r2SCAN predicts that Pd$_{2}$AuSn$_{4}$ (R$\bar{3}$m) has an electrons per atom (filled shells, Pd 4d) of 9.3, a band centre from the Fermi level (filled shells, Pd 4d) of -3.71 eV, an electrons per atom (filled shells, Au 5d) of 9.6, a band centre from the Fermi level (filled shells, Au 5d) of -5.02 eV, an electrons per atom (filled shells, Sn 5s) of 1.5 and a band centre from the Fermi level (filled shells, Sn 5s) of -7.28 eV.
r2SCAN gives SrIrZn$_{2}$ (Cmcm) an electrons per atom (filled shells, Ir 5d) of 8.8, a band centre from the Fermi level (filled shells, Ir 5d) of -2.24 eV, an electrons per atom (filled shells, Zn 3d) of 10 and a band centre from the Fermi level (filled shells, Zn 3d) of -7.25 eV.
r2SCAN predicts that SrAgTeF (P4/nmm) has an electrons per atom (filled shells, F 2p) of 5.8 and a band centre from the valence band top (filled shells, F 2p) of -5.87 eV.
r2SCAN predicts that Ba$_{2}$MgCuZn$_{2}$ (Ibam) has an electrons per atom (filled shells, Ba 5p) of 6.0, a band centre from the Fermi level (filled shells, Ba 5p) of -14.19 eV, an electrons per atom (filled shells, Cu 3d) of 9.8, a band centre from the Fermi level (filled shells, Cu 3d) of -2.87 eV, an electrons per atom (filled shells, Zn 3d) of 10 and a band centre from the Fermi level (filled shells, Zn 3d) of -7.23 eV.